First-principles data

Within rev-vdW-DF2, the (11-20) surface of sodium lithium strontium phosphide Na2Li2SrP2 in R-3m (thickness t = 6.6 Å) is found to have a conduction band minimum below the vacuum level of 3.1 eV. Within MS-B86bl, the (101) surface of Mg4AlSn in P4/mmm (11.6 Å film) (remark: doubtful) is found to have a DOS near EF (about ±0.2 eV) of 0.444 states/eV per atom. Within HSEsol, a neutral oxygen vacancy defect (Vac_O) (site 1 of 5) in Ba2OsHO6 in Cm (periodic cell with 30 atoms) (remark: not the ground state; doubtful) is found to have a calculated maximum gap around the Fermi energy of 1.351 eV. Within DFT (LDA), a sulfur substitutional on chlorine (S_Cl) (2-fold site) in Cd3AsCl2Br in Pm (on 1 of 8 sublattice sites) (remark: doubtful) is found to have a total spin magnetic moment of the cell of 0.000 Bohr magnetons and a highest spin magnetic moment among all atomic sites of 0.000 Bohr magnetons. A sheet of HfTiSe4 in C2/m (2 layers) was studied in optPBE-vdW, where its DOS near EF (about ±0.2 eV) equals 0.178 states/eV per atom. A neutral aluminum vacancy defect (Vac_Al) (next to 4 P) in ordered AlP0.75As0.25 in Pmm2 (32-site supercell, all Δμ = 0 relative to the elemental phases) was studied in DFT-PBEsol (remark: doubtful), where its E_f equals 5.2 eV. The (010) surface of iron cobalt silicide FeCoSi in Pnma (thickness t = 7.4 Å) was studied in HISS (remark: doubtful: it includes the strain energy of another functional's geometry), where its γ_surf equals 0.7 J m⁻². intermetallic TaRu3 in Pm-3m was studied in optB88-vdW, where its DOS near EF (about ±0.4 eV) equals 1.103 states/eV per atom. The (101) surface of tantalum niobium silicide TaNb2Si2 in P4/mbm (thickness t = 12.3 Å) was studied in hybrid DFT (HSE06), where its work function equals 3.8 eV. A cobalt substitutional on manganese (Co_Mn) in manganese ruthenium antimonide MnRu2Sb in Fm-3m (on 1 of 8 sublattice sites) was studied in DFT (LDA), where its DOS near EF (about ±0.4 eV) equals 0.682 states/eV per atom, its spin polarisation in the vicinity of the Fermi level equals 56.67 %, its total spin magnetic moment of the cell equals 30.12 Bohr magnetons and its highest spin magnetic moment among all atomic sites equals 3.281 Bohr magnetons. Within hybrid DFT (HSE06), a zinc substitutional on cadmium (Zn_Cd) in cesium cadmium bromide Cs3CdBr5 in I4/mcm (on 1 of 4 sublattice sites) is found to have a substitutional energy of -0.3 eV. The (001) surface of intermetallic Au8AgIn2 in Immm (thickness t = 5.9 Å) was studied in DFT-PBEsol (remark: doubtful), where its DOS near EF (about ±0.2 eV) equals 0.291 states/eV per atom. The (10-10) surface of Sc2ZnAl3 in P63/mmc (13.8 Å film) was studied in HISS, where its calculated bandgap energy equals 0.0 eV. Within r2SCAN+SOC, the (101) surface of intermetallic W5RuPt4 in P4/mmm (thickness t = 10.8 Å) (remark: doubtful: it includes the strain energy of another functional's geometry) is found to have a γ_surf of 3.1 J m⁻². Within DFT (r2SCAN), Nb6Mo5Ge in Immm is found to have a formation energy per atom of -0.2 eV/atom. An arsenic substitutional on phosphorus (As_P) in calcium iridium nickel phosphide CaIrNiP2 in I-4m2 (on 1 of 10 sublattice sites) was studied in PBEsol+DMFT, where its maximum dynamically screened moment of a d shell in the paramagnetic state equals 0.104 Bohr magnetons and its instantaneous d-shell moment (maximum over sites) equals 0.983 Bohr magnetons. The (010) surface of intermetallic HfIn2 in Cmmm (thickness t = 13.5 Å) was studied in PET-OMat-S (machine-learned potential), where its γ_surf equals 1.0 J m⁻². the erbium vanadium boride ErV17B12 in P4/m was studied in DFT-PBEsol, where its lattice parameter a equals 5.745 angstrom and its lattice parameter c equals 9.010 angstrom. Within DFT (r2SCAN), the (110) surface of intermetallic Y3Co2Ni in P4/mmm (thickness t = 9.4 Å) is found to have a DOS near EF (about ±0.2 eV) of 0.648 states/eV per atom, a spin polarisation in the vicinity of the Fermi level of -8.43 % and a highest spin magnetic moment among all atomic sites of 1.545 Bohr magnetons. Within hybrid DFT (HSE06), the (100) surface of ordered Sn0.8Ge0.2Te in I4 (thickness t = 14.7 Å) is found to have a γ_surf of 0.2 J m⁻². EuS2 in Immm was studied in SOGGA (remark: doubtful: it includes the strain energy of another functional's geometry), where its formation energy per atom equals -1.5 eV/atom. Within optB88-vdW, an indium substitutional on gallium (In_Ga) in hafnium gallium carbide Hf2GaC in P63/mmc (on 1 of 8 sublattice sites) is found to have a DOS near EF (about ±0.4 eV) of 0.312 states/eV per atom. Within WC, a nitrogen substitutional on oxygen (N_O) (site 1 of 3) in aluminum hafnium niobium oxide AlHfNbO6 in P42nm (8.33% N doping) is found to have a total spin magnetic moment of the cell of 1 Bohr magnetons and a highest spin magnetic moment among all atomic sites of 0.587 Bohr magnetons. intermetallic La2In in Pnma was studied in HSEsol, where its calculated bandgap energy equals 0.0 eV.